HSE06+D3(BJ) gives Br incorporated on the S sublattice (Br_S) in 1T-TiS2 (12.5% Br doping) (remark: doubtful: a missing or small moment may come from starting with too little spin, or none) a calculated ε(lowest unoccupied) − ε(highest occupied) of 0.000 eV.

DFT-r2SCAN gives Pt2MoSiGe2 [Pmc21, orthorhombic] a unit-cell edge length a of 3.546 Å, a lattice parameter b of 9.415 Å, a cell length c of 5.589 Å, a mass per unit volume of 11.74 g/cm3, an average nearest-neighbor distance ⟨dNN⟩ of 2.471 Å and a separation of the closest pair of atoms of 2.413 Å.

PET-OMat-S (machine-learned potential) gives Ag2SrGeSi [I4mm, tetragonal] a Hill shear modulus of 35.10 GPa, an aggregate Young's modulus Y (VRH) of 88.78 GPa, a C11 of 110.2 GPa, a C12 of 25.80 GPa, a C13 of 47.17 GPa and a C33 of 107.1 GPa.

DFT-PBEsol gives the (110) surface of HoAsO4 [I41/amd] (7.5 Å film) a magnetic moment per atom of 0.7 μB per atom.

DFT-r2SCAN gives a (101) slab of Zn4PtY5 [P4/mmm, tetragonal] (10.4-Å-thick slab) a work function of 3.4 eV.

SevenNet-l3i5 (machine-learned potential) predicts that Al substituting for C (site 1 of 2) in SrZnC2N4 [P21/m] (1 in 8) has a substitution energy E_sub of 2.6 eV.

rMS-RPBEl predicts that a (100) slab of FeScSi [P4/nmm, tetragonal] (5.8-Å-thick slab) has a work function of 3.9 eV.

When GeSb2Te4 (stable, layered, R-3m) is measured, the density is 6.467 g/cm³ (calculated from lattice parameters). rev-vdW-DF2 gives GeSb2Te4 [Cm, monoclinic] a unit-cell edge length a of 7.366 Å, a lattice parameter b of 4.248 Å, a cell length c of 14.41 Å, a mass per unit volume of 6.178 g/cm3, an average nearest-neighbor distance ⟨dNN⟩ of 2.987 Å and an average nearest-neighbor distance around Sb (CN = 6) of 3.096 Å.